crystal & symmetry & case & theory & remark & result \\
\hline
Ta2WCN2 & P3m1 & - & HISS & - & N(E) within ~0.4 eV of EF 0.041 states/eV per atom \\
(110) tetragonal CrTaC2 surface & P4/mmm, no. 123 & 4.3 Å film & v2-sregTM & doubtful & E_vac − EF 3.72 eV \\
kappa-Co3AlC & - & neutral antisite Co on the Al sublattice (CoAl), 35-atom cell & PBEsol+DMFT & - & maximum long-time d-shell magnetic moment in the paramagnetic phase 1.821 μB; highest instantaneous on-site magnetic moment of the d electrons 1.945 μB \\
trigonal NbTi2Si2C5 & P3m1, no. 156 & Ge dopant on a C site (GeC) (next to 3 Si and 1 Ti), 1 in 15 & DFT-PBEsol & - & substitutional energy 1.44 eV \\
Cs3AuGe4 & Pmmn & (100) surface, 7.1 Å film & HISS & doubtful: it includes the strain energy of another functional's geometry & surface energy 0.23 J/m^2 \\
tetragonal Cs2TcBr4I2 & I4/mmm, no. 139 & - & PET-OMAD-S (machine-learned potential) & without LO-TO splitting & top zone-centre optical mode 220 cm⁻¹ \\
rhombohedral BeZn3Se3S & R3m, no. 160 & - & DFT-PBEsol & - & static εr 9.5 \\
tetragonal Mn2Pt10AsP & I4/mmm, no. 139 & - & DFT-r2SCAN & - & formation energy -0.49 eV atom⁻¹ \\
triclinic HfZrSn2Se8 & P-1, no. 2 & - & rVV10 & doubtful: it relaxed to a cell whose proportions differ from the given one's by over 8% & formation energy -0.74 eV atom⁻¹ \\
triclinic InCuGa2O4 & P-1, no. 2 & S dopant on an O site (SO) (site 2 of 4), 1 in 16 & DFT-r2SCAN & - & lattice parameter along the a axis 2.970 Å; cell length b 5.216 Å; length of lattice vector c 13.00 Å; avg. dopant–NN distance (4 neighbors) 2.360 Å; lattice volume change on a per-atom basis 3.718 % \\
tetragonal ScRhAu2 & I4/mmm, no. 139 & - & DFT-r2SCAN & - & N(E) within ~0.4 eV of EF 0.457 states/eV per atom \\
cubic RbBaHgBi & F-43m, no. 216 & neutral antisite Hg on the Ba sublattice (HgBa), 32-atom cell & DFT-r2SCAN & - & mean outward displacement of first-shell atoms from the defect site -0.224 Å; maximum atomic displacement in the host lattice 0.381 Å \\
D024 TiPt3 & P63/mmc, no. 194 & Na dopant on a Ti site (NaTi) (site 2 of 2), 1 in 8 & DFT-PBEsol & - & N(E) within ~0.4 eV of EF 0.492 states/eV per atom \\
rhombohedral AuSn2Sb & R-3m, no. 166 & neutral antisite Au on the Sn sublattice (AuSn), 28-atom cell, from the pure elements & DFT-r2SCAN & - & defect formation enthalpy ΔHf 0.24 eV \\
trigonal CsTiO6I & P312, no. 149 & - & DFT-r2SCAN & - & formation energy -1.68 eV atom⁻¹ \\
scheelite-type scandium vanadate & - & Ni dopant on a Sc site (Ni_Sc), 1 in 10 & DFT-r2SCAN & - & substitutional energy 9.36 eV \\
rhombohedral AgCu3Ni2Sn2 & R-3m, no. 166 & - & DFT-PBEsol & - & volume per atom 14.0 Å3/atom \\
triclinic Ge7Si7C2 & P1, no. 1 & N dopant on a C site (NC) (next to 4 Si), 1 in 4 & BEEF-vdW & doubtful: it includes the strain energy of another functional's geometry & substitutional energy -1.18 eV \\
triclinic iron dititanate & P-1, no. 2 & S dopant on an O site (SO) (next to 2 Fe and 2 Ti), 1 in 20 & r2SCAN+rVV10 & - & total magnetic moment per cell 0.000 μB; largest single-site spin moment (m_max) 3.557 μB \\
orthorhombic La6Ni4N6Sb3P & Amm2, no. 38 & - & PBEsol+DMFT & - & maximum long-time d-shell magnetic moment in the paramagnetic phase 0.019 μB; highest instantaneous on-site magnetic moment of the d electrons 0.685 μB; quasiparticle mass renormalisation 1.013 \\
cubic Nb6PtGe & Pm-3, no. 200 & neutral Ge vacancy (VGe), 32-atom cell & r2SCAN+SOC & - & N(E) within ~0.4 eV of EF 1.042 states/eV per atom \\
(100) tetragonal SrAg2Bi2 surface & P4/nmm, no. 129 & 7.1 Å film & MACE-MPA-0 (machine-learned potential) & - & surface energy 0.43 J/m^2 \\
monoclinic SnGe6Si9 & Pm, no. 6 & Pb dopant on a Si site (PbSi) (site 1 of 9), 1 in 18 & r2SCAN+SOC & - & substitutional energy 0.98 eV \\
(11-20) rhombohedral Ir3Co4 surface & R3m, no. 160 & 6.6 Å film & DFT-PBEsol & - & mean nearest-neighbor separation 2.416 Å; vertical distance between the film's topmost and bottommost nuclei 5.135 Å; minimum nearest-neighbour distance 2.300 Å \\